r2SCAN meta-GGA predicts that ScTa2Ru3 (space group P4/mmm) has an interband ε_2 at 0.5 eV of 55, an interband ε_2 at 0.75 eV of 42, an interband ε_2 at 1 eV of 31, an interband ε_2 at 1.25 eV of 26, an interband ε_2 at 1.5 eV of 22 and an interband ε_2 at 2 eV of 22.
r2SCAN meta-GGA predicts that Co₅Si (space group Cmmm, No. 65) has an interband ε_2 at 0.5 eV of 82, an interband ε_2 at 0.75 eV of 44, an interband ε_2 at 1 eV of 29, an interband ε_2 at 1.25 eV of 24, an interband ε_2 at 1.5 eV of 18 and an interband ε_2 at 2 eV of 17.
r2SCAN meta-GGA gives Ag3HfF8 (space group Pm-3m) an interband ε_2 at 3 eV of 1.2 and an interband ε_2 at 5 eV of 0.22.
r2SCAN meta-GGA gives erbium dialuminide (ErAl₂) (space group Fd3̄m, No. 227) an interband ε_2 at 0.5 eV of 57, an interband ε_2 at 0.75 eV of 34, an interband ε_2 at 1 eV of 24, an interband ε_2 at 1.25 eV of 24, an interband ε_2 at 1.5 eV of 32 and an interband ε_2 at 2 eV of 38.